Calculated properties

| formula | symmetry | system | theory | remark | result |
|---|---|---|---|---|---|
| RhAl | Pm-3m | Zr migration by the vacancy mechanism, on Al's site, paired with a vacancy of Al | r2SCAN | - | Bader atomic charge of zirconium in the transition-state configuration 1.70 e; μ(Zr) at the transition state 0 μB; defect relaxation volume in the saddle-point configuration 7.9 Å3; shortest Zr-Rh interatomic distance at the saddle point 2.43 Å |
| a-InGaZnO4 cooled at a rate of 270 × 10¹² K/s | - | O atom (bonded to 3 In; 3.22 Å from the defect) at an O vacancy with one H 4.6 Å away (charge +1; as H on metal; the missing O was bonded to 1 In and 3 Zn; the metals nearest to the vacant site are Zn at 1.9 Å, Zn at 2.3 Å, In at 2.6 Å, Zn at 2.9 Å and Ga at 3.2 Å) | r2SCAN | not checked against measurements; a learned potential made the glass; includes a lasting rearrangement of the glass; without the cell's charged background, about 0.2 eV higher per unit of positive charge; with the core hole its sign may differ | initial-state oxygen 1s core-electron binding energy minus its mean value in the film without defects -0.13 eV; change in the atom's initial-state O 1s binding energy on introducing the defect -0.11 eV |
| antiparallel bilayer of H-WTe2 with its upper layer shifted 7/12 of the cell's long diagonal from AbA AcA stacking | - | sites lettered from the bottom, anions in capitals, AbA BaB is at 1/3 | r2SCAN+rVV10 | not checked against measurements | E − E(AbA BaB) 42.39 meV per unit cell; interlayer spacing d (between the facing atomic planes) 3.771 Å |
| an extra Ag atom in amorphous TiO2 | - | mean over cells' lowest sites | DD-PBE0 on r2SCAN geometries | not checked against measurements; a learned potential made the glass; charge or spin leaves the guest in some cells | transition level ε(+/2+) measured from the VBM 1.31 eV |
| amorphous phase of In-Ga-Zn-O with 5:1:6 cation stoichiometry | - | O vacancy with one H 2.7 Å away (charge 0; as H on metal; the missing O was bonded to 2 In and 2 Zn; the metals nearest to the vacant site are In at 2.0 Å, Zn at 2.0 Å, In at 2.2 Å, Zn at 2.7 Å and Ga at 3.6 Å) | HSE06 | not checked against measurements; a learned potential made the glass | energy relative to the average of the states with one more and one fewer electron (positive means this form is never stable) 0.83 eV |
| vacuum-separated ZrO2 (111) slab containing 6 cation planes and constructed from the non-centrosymmetric orthorhombic structure (space group Pca2_1) | - | polar axis c, with 1 × (OH⁻ added on the positive face and H⁺ added on the negative face), doped with 1 Ge for Zr per 46 Å² cell, dopants in the outermost cation layer at the polarization's positive face | r2SCAN+rVV10 | not checked against measurements | effective coordination number averaged over Ge sites 4.8; mean Ge bond distance 1.856 Å; avg. Ge partial charge (Bader) 2.45 e; average change in host bond vectors far from the dopant sites 0.01 Å |
| OsAl intermetallic | Pm-3m | Ir at the Al position | PBEsol on r2SCAN geometries | not checked against measurements | solution energy of Ir relative to bulk Ir and bulk Al 2.06 eV |
| zero-bias MIM junction of FE ZrO2(111) (Pca2_1) with Ru(0001) on both sides | - | 6 cation planes thick, hcp Ru strained to fit the film, abrupt single-domain model, polarization counted from cubic fluorite, with 1 O removed for each outermost cation at its top interface, polarized away from the top interface | HSE06 band edges on the r2SCAN+rVV10 line-up | this method missed its lab check | electron injection barrier at the electrode from which the polarization points away 1.82 eV; electron barrier Φ_e at the interface with positive bound polarization charge 2.22 eV; p-type Schottky barrier with polarisation pointing away from the interface 3.68 eV; hole barrier height for polarization directed toward the interface 3.28 eV |
| non-crystalline In-Zn oxide of metal composition In:Zn = 2:1 | - | O atom (bonded to 4 Zn; 3.52 Å from the defect) at an O vacancy (charge +2; the missing O was bonded to 1 In and 3 Zn; nearest metals Zn at 1.9 Å, Zn at 2.3 Å, Zn at 2.4 Å, In at 2.5 Å and In at 3.3 Å) | HSE06 on r2SCAN geometries | such values missed their lab check; a learned potential made the glass | ¹⁷O C_Q 2.70 MHz |
| SiI3N(CH3)2* → N(CH3)2* + SiI3* on the Si-terminated (10-11) surface of hexagonal MoSi2 | - | - | harmonic transition-state theory on r2SCAN+rVV10//rev-vdW-DF2 | the same calculation in rev-vdW-DF2 missed its lab check on barriers | log10 of the rate constant of the forward reaction in s⁻¹ at 200 °C -2.3; log10 of the rate constant of the forward reaction in s⁻¹ at 300 °C 0.3; log10 of the rate constant of the forward reaction in s⁻¹ at 400 °C 2.1; reactive sticking coefficient at 300 °C (log10) -11.1 |
| amorphous In-Ga-Zn oxide (In:Ga:Zn = 1:3:2) | - | Ga atom (bonded to 4 O at 1.81 to 1.92 Å), defect-free, quenched sample 8 | HSE06 on r2SCAN geometries | such values missed their lab check; a learned potential made the glass | gallium-71 quadrupolar coupling C_Q 13.9 MHz |
| otherwise H-covered Si0.25Ge0.75(001)-2×1 | - | band of the symmetric stretch of H bonded to B and Si (mixed with the antisymmetric stretch of H bonded to B and Si; one mode per cell) at the reacting site after the step B2H6(g) → BH3* + BH3(g) (at the two atoms of one dimer (bare Si and bare Si)), 2.5 nm² cell | r2SCAN+rVV10 | not checked against measurements; the product may have lower forms | infrared intensity I_⊥ (per cell, field perpendicular to the surface plane) 5.7 km/mol |
| non-crystalline Ga-Zn oxide of metal composition Ga:Zn = 1:1 | - | O atom (bonded to 2 Ga and 1 Zn; 2.89 Å from the defect) at an O vacancy (charge 0; the missing O was bonded to 1 Ga and 2 Zn; nearest metals Zn at 1.4 Å, Ga at 1.7 Å, Zn at 1.9 Å, Ga at 3.1 Å and Ga at 3.4 Å) | r2SCAN | not checked against measurements; a learned potential made the glass; with the core hole its sign may differ | initial-state oxygen 1s core-electron binding energy minus its mean value in the film without defects -0.08 eV; change in the atom's initial-state O 1s binding energy on introducing the defect -0.05 eV |
| Ga2O3 in the amorphous state | - | O atom (bonded to 3 Ga; 3.56 Å from the defect) at interstitial H (charge +1; as a hydroxyl; nearest metals Ga at 2.4 Å, Ga at 2.4 Å, Ga at 2.6 Å, Ga at 2.7 Å and Ga at 3.4 Å) | HSE06 on r2SCAN geometries | such values missed their lab check; a learned potential made the glass | ¹⁷O C_Q -5.44 MHz |
| Sb_5 cluster on the clean ZrN(100) surface | - | lowest-energy geometry found, no chemical reaction with the support | RPBE | the same calculation in r2SCAN+rVV10 missed its lab check; the flat form isn't level | binding energy per atom relative to isolated adatoms (positive = bound) 0.06 eV; cluster binding energy per atom with respect to atoms in vacuum (> 0 if bound) 2.64 eV; fragmentation energy into adsorbed clusters of 3 and 2 atoms 0.36 eV |
| rock-salt MgO with 1 Al and 1 Li on Mg sites in a 16-formula-unit supercell | - | lowest-energy configuration found, zero stress, space group I4/mmm, pseudocubic axes with a ≤ b ≤ c | LDA | the same calculation in r2SCAN+rVV10 missed its lab check | soft TO mode frequency for E ∥ a 383 cm-1; b-axis soft-mode frequency 383 cm-1; soft phonon frequency for polarization along c 221 cm-1; soft-mode fraction of the ionic dielectric constant along a 0.24; relative contribution of the soft mode to the lattice dielectric constant along b 0.24; proportion of the ionic dielectric response along c arising from the soft phonon 0.18 |
| one helium atom introduced into the amorphous Ti37Al27C36 structure | - | averaged over the simulated samples | r2SCAN on a learned potential's geometries | a learned potential made the glass | ⟨l⟩ along the easiest endless path 1.7 Å |
| an O vacancy in amorphous In-Zn oxide (In:Zn = 1:3) | - | 153-atom sample no. 1 | r2SCAN + transition-state theory | a learned potential made the glass; not checked against measurements; corrected for the glass's own relaxation | log₁₀(D / cm² s⁻¹) in charge state +2 at 100 °C -20.3; log₁₀(D / cm² s⁻¹) in charge state +2 at 200 °C -16.2; log₁₀(D / cm² s⁻¹) in charge state +2 at 300 °C -13.7; log₁₀(D / cm² s⁻¹) in charge state +2 at 400 °C -12.0 |
| gallium nitride (GaN) | - | interstitial Fe, +3 charge state with 5 unpaired e⁻ | HSE06 (partly with r2SCAN force constants) + T-matrix | not checked against measurements; the defect's scattering is probably a little low; a charged defect's resonance can depend on the cell's size; leaves out scattering by the defect's spin or reorientation | lowest phonon resonance frequency (sharp or broad resonance) in the scattering phase shifts 2.8 THz |
| subsurface H_i at the Ni-terminated δ-Ni2Si(100) surface | - | cell axes ordered b < a < c, 9.6 atoms/nm² of H (5 per cell), weakest-bound adatom at its most stable site with depth 2.15–4.3 Å, remaining adatoms on the surface | rev-vdW-DF2 | this method missed its lab check on pure metals; reference state: metastable, as a structure with two adatoms bonded lies lower | energy relative to adsorbed H 1.07 eV |
| V_N–2F complex near the Al2O3/GaN(0001) interface | - | 0.9 Å deep in GaN, interface 2, N-face (000-1) GaN/Al2O3 | r2SCAN | one site in one model; a lower state of another sort isn't counted; includes a wider rearrangement of the stack; its depth differs with its charge; not checked against measurements | energy released on binding 2 free F atoms, E_F = E_VBM of GaN 9.00 eV |
| amorphous Ga-Zn oxide (Ga:Zn = 2:1) | - | O atom (bonded to 2 Ga and 1 Zn; 3.34 Å from the defect) at an O vacancy (charge 0; the missing O was bonded to 2 Ga and 1 Zn; nearest metals Zn at 1.5 Å, Ga at 1.6 Å, Ga at 1.8 Å, Ga at 3.1 Å and Ga at 3.3 Å) | r2SCAN | such values missed their lab check; a learned potential made the glass | ¹⁷O C_Q 4.67 MHz; asymmetry parameter η of the electric field gradient tensor 0.29 |
| magnesium oxide (MgO) | - | Co at the Mg position, charge +2, spin 1/2, about D3d symmetry, nucleus: Co with 6 O at 1.92 Å, part of the defect and with the most spin | r2SCAN on HSE06 geometries | not checked against measurements | ⁵⁹Co nuclear quadrupole coupling constant 131 MHz |
| SiCl4 on Si-terminated CoSi2(111) with 0.7 iPr-DAD nm⁻² preadsorbed | - | 1.49 nm² cell, iPr-dad: 1,4-diisopropyl-1,4-diazabutadiene | optB88-vdW//rev-vdW-DF2 | the same calculation in rev-vdW-DF2 missed its lab check on clean surfaces; the clean surface's cell may differ in width | adsorption energy difference from the bare surface (positive if weaker) -0.17 eV |